First-principles data

TaPtSi in No. 189 / r²SCAN / shear modulus G: 114.9 GPa / Young's modulus E: 297 GPa
K2CuSb in No. 63 / HSE / formation energy per atom: -0.41 eV/atom
Bi3O2NBr2 in No. 44 / r2SCAN+rVV10 / atomic volume: 21.3 Å³ per atom
Tl2PbHgTe4 in C222 / r2SCAN+rVV10 / mass density: 7.86 g/cm^3 / energy relative to competing phases: 142 meV per atom / atomisation energy per atom: 2.48 eV/atom / electronic density of states at the Fermi level N(EF): 0.22 per eV per atom
PdPt2Cl6 in No. 14 / r2SCAN+rVV10 / mass density: 5.97 g/cm^3 / energy relative to competing phases: 17 meV per atom / atomisation energy per atom: 3.36 eV/atom
K2CuAuCl6 in No. 12 / HSE / calculated smallest valence-to-conduction band separation at the same k-point: 1.04 eV
half-Heusler MnNiSb in No. 216 / r2SCAN+rVV10 / largest local moment: 3.86 μB / spontaneous magnetization: 0.93 T / magnitude of the spin polarization at the Fermi level: 58 % / energy of the lowest non-ferromagnetic order relative to the ferromagnetic state: 169.8 meV per magnetic atom; vs experiment: ordered moment 3.85 μB (half-Heusler, for Mn, spin moment only, XMCD sum rules), saturation magnetisation 0.842 T (C1_b half-Heusler)
CaIrAs in No. 26 / r²SCAN / net magnetic moment μ: 0.00 μ_B/atom